| Compound | Space group | Method | Result |
|---|---|---|---|
| KLiMg2Br6 | C2/c, No. 15 | r²SCAN+rVV10 | hole effective mass along a 8.1 m_e; hole effective mass along b 18 m_e; hole effective mass mh* normal to the (001) plane 19 m_e |
| CsMoO2(PO4) | Fddd | DFT (r2SCAN) | hole eff. mass (c direction) 11 m_e; hole effective mass along a 20 m_e; hole effective mass along b 46 m_e |
| Ra2PoSe2 | I4/mmm | r²SCAN+rVV10 | effective mass of holes in the a–b plane 0.46 m_e; hole eff. mass (c direction) 3.2 m_e |
| SrCO3 | C2/m, No. 12 | DFT (r2SCAN) | hole effective mass along b 1.8 m_e; mh* along [101] 2.0 m_e; effective mass of holes in a direction inclined at 12° to [10−1] 26 m_e |
| CsCaAlF6 | Imma, No. 74 | DFT (r2SCAN) | hole effective mass along b 4.2 m_e; hole eff. mass (c direction) 17 m_e; hole effective mass along a 26 m_e |
| Li3Ag(NO3)4 | R32, No. 155 | DFT (r2SCAN) | effective mass of holes in the a–b plane 11 m_e; hole eff. mass (c direction) 10 m_e |
| NaMoF4 | P21/c | r²SCAN+U | hole eff. mass (c direction) 1.4 m_e |
| C16H17N3O3 | P-1, No. 2 | r²SCAN+rVV10 | hole mass 4° off the a-axis 6.8 m_e; effective mass of holes at 3° to the b-axis 23 m_e |
| BiFeSc2O6 | R3, No. 146 | r²SCAN+U | effective mass of holes in the a–b plane 3.7 m_e; hole eff. mass (c direction) 2.8 m_e |
| CsMoO2(NO3)3 | C2 | DFT (r2SCAN) | hole effective mass along b 27 m_e |
| Cm(OH)2F | P21/m | DFT (r2SCAN) | hole eff. mass (c direction) 8.0 m_e; hole effective mass along b 8.7 m_e |
| Li4HfGeO6 | C2 | DFT (r2SCAN) | mh at 7° to the (001) plane normal 1.7 m_e; hole mass 7° off the a-axis 3.0 m_e; hole effective mass along b 8.8 m_e |
| CoPS | Pmn21 | DFT (r2SCAN) | hole effective mass along a 0.34 m_e; hole effective mass along b 0.37 m_e; hole eff. mass (c direction) 0.73 m_e |
| Rb2Na4P6O18·6H2O | P-1, No. 2 | DFT (r2SCAN) | hole mass 4° off the a-axis 17 m_e; effective mass of holes at 5° to the ac-plane normal 44 m_e |
| CsRb2LaF6 | C2/m, No. 12 | DFT (r2SCAN) | hole effective mass at 3° from the a* axis 2.5 m_e; hole effective mass mh* at 3° from [001] 22 m_e; hole effective mass along b 31 m_e |
| Cu2SnI4 | C2/m, No. 12 | r²SCAN+rVV10 | effective mass of holes in a direction inclined at 23° to [101] 0.74 m_e; hole effective mass along b 1.3 m_e; effective mass of holes in a direction inclined at 12° to [10−1] 1.7 m_e |
| Ba2HOBr | Cmme | r²SCAN+rVV10 | hole eff. mass (c direction) 1.6 m_e; hole effective mass along a 1.9 m_e |
| huntite-type YSc3(BO3)4 | - | DFT (r2SCAN) | effective mass of holes in the a–b plane 4.2 m_e; hole eff. mass (c direction) 3.7 m_e |
| C20H14Br2O2 | P-1, No. 2 | r²SCAN+rVV10 | effective mass of holes in a direction inclined at 10° to [111] 6.7 m_e; effective mass of holes in a direction inclined at 2° to [1−11] 9.9 m_e |
| AgCuSc2O4 | P-6m2 | DFT (r2SCAN) | effective mass of holes in the a–b plane 2.5 m_e |
| C11H16Cl2N2OPd | C2, No. 5 | r²SCAN+rVV10 | hole effective mass along a 3.1 m_e |
| C11H12F3NO2 | P21 | r²SCAN+rVV10 | hole effective mass along b 1.2 m_e; hole effective mass along a 11 m_e |
| Ba2P2S6 | P2_1/c, No. 14 | r²SCAN+rVV10 | hole effective mass mh* at 11° from [001] 1.4 m_e; hole effective mass along b 2.7 m_e; hole effective mass at 11° from the a* axis 5.0 m_e |
| U6O11 | Cm | r²SCAN+U | hole effective mass along b 7.5 m_e; hole mass 4° off the a-axis 19 m_e |
| Ba2FeO3Br | P4/nmm | r²SCAN+U+rVV10 | effective mass of holes in the a–b plane 0.86 m_e |
| AuRhSe2 | R-3m, No. 166 | DFT (r2SCAN) | effective mass of holes in the a–b plane 1.5 m_e; hole eff. mass (c direction) 0.57 m_e |
| C2H2BrN3Zn | P2_1/c, No. 14 | r²SCAN+rVV10 | hole mass 20° off the a-axis 7.9 m_e; hole effective mass along b 8.8 m_e; mh at 20° to the (001) plane normal 20 m_e |
| SrCuV2O7 | Pnma | DFT (r2SCAN) | hole effective mass along b 15 m_e; hole eff. mass (c direction) 28 m_e |
| Al4CO4 | Cmc2_1, No. 36 | DFT (r2SCAN) | hole effective mass along a 5.5 m_e; hole eff. mass (c direction) 11 m_e; hole effective mass along b 16 m_e |
| Na3VS4 | P-42_1c, No. 114 | DFT (r2SCAN) | effective mass of holes in the a–b plane 4.1 m_e; hole eff. mass (c direction) 3.9 m_e |
| Ba3MnTi2O9 | P-3m1, No. 164 | r²SCAN+U | effective mass of holes in the a–b plane 2.1 m_e; hole eff. mass (c direction) 2.2 m_e |
| TiHTeI | R3m | r²SCAN+rVV10 | effective mass of holes in the a–b plane 0.79 m_e; hole eff. mass (c direction) 1.1 m_e |